DFT results

With GW (G0W0 from r2SCAN), we obtain for Sn3SeS5 (R3) (-2.25% uniaxial strain along [11-20]) a computed energy gap of 2.2 eV.

Calculations on bismuth selenochloride (Cmc2₁) with HSE06+D3(BJ) yield a computed energy gap of 1.9 eV.

Calculations on CsLaS₂ (R3m) with HSE yield a computed energy gap of 3.4 eV.

Calculations on K₂NaLiZn₂Se₄ (C222) with WC yield a computed energy gap of 1.5 eV.